DFT results

amorphous As₁₄Te₇₄Se₁₂ by r2SCAN with HSE06's shift (remark: a learned potential made the glass) => refractive index (1550 nm) 4.548
amorphous As₄₅Si₂₀Te₃₅ by r2SCAN with HSE06's shift (remark: a learned potential made the glass) => refractive index (1550 nm) 3.570
amorphous Sb₂₀In₁₇Si₆Se₅₇ by r2SCAN with HSE06's shift (remark: a learned potential made the glass) => refractive index (1550 nm) 3.109
amorphous As₂₉Ge₂₉Se₄₂ by r2SCAN with HSE06's shift (remark: a learned potential made the glass) => refractive index (1550 nm) 3.184
amorphous Ge₄₄Se₃₄Te₂₂ by r2SCAN with HSE06's shift (remark: a learned potential made the glass) => refractive index (1550 nm) 3.793
amorphous Sb₄₆Se₅₄ by r2SCAN with HSE06's shift (remark: a learned potential made the glass) => refractive index (1550 nm) 3.748
amorphous Ge₄₉Se₃₀S₂₁ by r2SCAN with HSE06's shift (remark: a learned potential made the glass) => refractive index (1550 nm) 3.245
amorphous Ge₄₂S₃₀Te₂₈ by r2SCAN with HSE06's shift (remark: a learned potential made the glass) => refractive index (1550 nm) 3.399
amorphous Sb22Ge5Te73 by r2SCAN with HSE06's shift (remark: a learned potential made the glass) => refractive index (1550 nm) 5.041
amorphous Ge36P7Se51S6 by r2SCAN with HSE06's shift (remark: a learned potential made the glass) => refractive index (1550 nm) 2.763
amorphous Ge₂₇Sb₂₂Se₅₁ by r2SCAN with HSE06's shift (remark: a learned potential made the glass) => refractive index (1550 nm) 3.483
amorphous Ge₅₀Te₃₄S₁₆ by r2SCAN with HSE06's shift (remark: a learned potential made the glass) => refractive index (1550 nm) 4.196
amorphous Ge₃₄As₁₄S₂₉Se₂₃ by r2SCAN with HSE06's shift (remark: a learned potential made the glass) => refractive index (1550 nm) 2.808
amorphous Ge₂₈Ga₂₃Te₂₇Se₂₂ by r2SCAN with HSE06's shift (remark: a learned potential made the glass) => refractive index (1550 nm) 3.690
amorphous Ge50Sb14S36 by r2SCAN with HSE06's shift (remark: a learned potential made the glass) => refractive index (1550 nm) 3.993
amorphous Ge₁₇Se₅₇S₂₀Te₆ by r2SCAN with HSE06's shift (remark: a learned potential made the glass) => refractive index (1550 nm) 2.448